At the r2SCAN level, thorium carbide (Th2C) (Fd-3m) shows an average interband ε2 from 800 to 2500 nm of 40.9, a mean absorption cross section per unit volume of a small sphere in water at wavelengths from 700 to 1350 nm of 5.1 μm² per μm³ and a mean absorption cross section per unit volume of a small sphere in water at wavelengths from 400 to 700 nm of 18.5 μm² per μm³.
At the r2SCAN level, LiCa2Pt (Fm-3m) shows an average interband ε2 from 800 to 2500 nm of 27.8, a mean absorption cross section per unit volume of a small sphere in water at wavelengths from 700 to 1350 nm of 6.8 μm² per μm³ and a mean absorption cross section per unit volume of a small sphere in water at wavelengths from 400 to 700 nm of 36.4 μm² per μm³.
According to r2SCAN, Li2RhPb (F-43m) has an average interband ε2 from 800 to 2500 nm of 21.4, a mean absorption cross section per unit volume of a small sphere in water at wavelengths from 700 to 1350 nm of 5.6 μm² per μm³ and a mean absorption cross section per unit volume of a small sphere in water at wavelengths from 400 to 700 nm of 35.0 μm² per μm³.
According to r2SCAN, NaSrNiGe (Cmcm) has an average interband ε2 from 800 to 2500 nm of 31.7, a mean absorption cross section per unit volume of a small sphere in water at wavelengths from 700 to 1350 nm of 8.0 μm² per μm³ and a mean absorption cross section per unit volume of a small sphere in water at wavelengths from 400 to 700 nm of 48.7 μm² per μm³.